crystal  symmetry  case  functional  remark  E_form [eV]
Hf3Ta2C5  C2/m  neutral V_{C} defect (site 2 of 3), 30-atom cell, from the pure elements  PET-MAD-S 1.6 (machine-learned potential)  -  1.15
In5GaP4Sb2  C222  neutral Sb_{In} defect (site 1 of 3), 24-atom cell, from the pure elements  mBEEF  doubtful: it includes the strain energy of another functional's geometry  1.89
WMoIrRh  Pmmm  neutral Ir vacancy, 32-atom cell, from the pure elements  DFT (LDA)  doubtful: it includes the strain energy of another functional's geometry  4.47
Na2CdBr4  Cmmm  neutral Cd_{i} defect, 28-atom cell, from the pure elements  r2SCAN+SOC  doubtful: it includes the strain energy of another functional's geometry  1.50
Al7P5As2  R3m  neutral V_{As} defect (site 1 of 2), 56-atom cell, from the pure elements  DFT (LDA)  doubtful: it includes the strain energy of another functional's geometry  4.02
SrCa2Ir  Cmcm  neutral Sr_{Ca} defect, 24-atom cell, from the pure elements  DFT (LDA)  doubtful: it includes the strain energy of another functional's geometry  0.11
Ti2Co2Ni2GaAl  P-4m2  neutral Co_{Ti} defect (site 2 of 2), 32-atom cell, from the pure elements  DFT (r2SCAN)  -  2.17
VSiC2  P3m1  neutral v_{C} defect (site 4 of 6), 48-atom cell, from the pure elements  SevenNet-0 (machine-learned potential)  -  1.13
MgPb4Se5  C2/m  neutral Se_{Pb} defect (site 1 of 2), 30-atom cell, from the pure elements  DFT (LDA)  doubtful: it includes the strain energy of another functional's geometry  2.21
CaRu2BGe2  P4/mmm  neutral V_{B} defect, 24-atom cell, from the pure elements  DFT-PBEsol  -  -0.52
Sn2Si4C3Ge3  P1  neutral Si vacancy (site 4 of 4), 24-atom cell, from the pure elements  DFT-PBEsol  doubtful: a reported test of magnetic order or of stability may not show what is said of it  -0.26
Zr3GaO  Cmcm  neutral Ga-on-Zr antisite (15-fold site), 30-atom cell, from the pure elements  BEEF-vdW  doubtful: it includes the strain energy of another functional's geometry  1.17
MgCdZn5O7  R3m  neutral V_{O} defect (site 2 of 7), 42-atom cell, from the pure elements  DFT (r2SCAN)  -  4.19
Hf2NbCr2C5  R3m  neutral Hf_{Nb} defect, 40-atom cell, from the pure elements  SevenNet-0 (machine-learned potential)  -  -0.89
Y2RhGa6  P-3  neutral N_{i} defect, 27-atom cell, from the pure elements  DFT (r2SCAN)  -  0.01
TaMnIrRh  I-4m2  neutral Mn vacancy, 32-atom cell, from the pure elements  MACE-MPA-0 (machine-learned potential)  -  1.57
Cs3SO4F  P-43m  neutral O_{i} defect, 36-atom cell, from the pure elements  WC  doubtful: it includes the strain energy of another functional's geometry  2.95
BaGa3Al4  P4/mmm  neutral V_{Ga} defect (5-fold site), 32-atom cell, from the pure elements  r2SCAN+SOC  doubtful: it includes the strain energy of another functional's geometry  1.65
In3GaP3Sb  Amm2  neutral Ga interstitial, 32-atom cell, from the pure elements  DFT (LDA)  doubtful: it includes the strain energy of another functional's geometry  1.83
Ca2Al3Si4  P21  neutral Si_{i} defect, 36-atom cell, from the pure elements  DFT (r2SCAN)  -  2.29
tin ditelluride  P-3m1  neutral Te_{Sn} defect, 27-atom cell, Te-rich  r2SCAN+D3(BJ)  doubtful: the cell, or its vacuum, may be too small for this result  0.14
ZrNi5As  P4/mmm  neutral As vacancy, 28-atom cell, from the pure elements  PET-OMat-S (machine-learned potential)  -  2.61
In7As5Sb2  Cm  neutral F_{i} defect, 42-atom cell, from the pure elements  r2SCAN+SOC  doubtful: it includes the strain energy of another functional's geometry  -2.50
BaHg2  Imma  neutral V_{Hg} defect, 24-atom cell, Ba-rich  BLYP  doubtful: it includes the strain energy of another functional's geometry  0.22
HfZrPtTe6  P3m1  neutral V_{Te} defect (site 5 of 6), 36-atom cell, from the pure elements  MS-PBEl  doubtful: it includes the strain energy of another functional's geometry  1.59
In2GaAl3Sb6  P-4m2  neutral Sb-on-In antisite, 24-atom cell, from the pure elements  PET-OMAD-S (machine-learned potential)  -  1.16
La2CoNiN  P4/mmm  neutral H_{i} defect, 30-atom cell, from the pure elements  DFT-PBEsol  doubtful: the cells may differ in a second way, such as a distortion that only some of them made, so their differences needn't come from the stated change  -0.60
H2Ti6O13  C2/m  neutral O vacancy (site 4 of 7), 42-atom cell, from the pure elements  MACE-MPA-0 (machine-learned potential)  -  4.31
Ca4Cu3Al  Pmm2  neutral V_{Al} defect, 32-atom cell, from the pure elements  r2SCAN+D3(BJ)-ATM  -  0.81
AlB4N5  Imm2  neutral Al vacancy, 50-atom cell, from the pure elements  SevenNet-0+D3(BJ) (machine-learned potential)  -  5.46
PdAu14In  Amm2  neutral H_{i} defect, 32-atom cell, from the pure elements  DFT-PBEsol  -  0.47
Na2LiScCl6  R3  neutral Cl vacancy (site 2 of 2), 40-atom cell, from the pure elements  hybrid DFT (HSE06)  doubtful: it includes the strain energy of another functional's geometry  4.15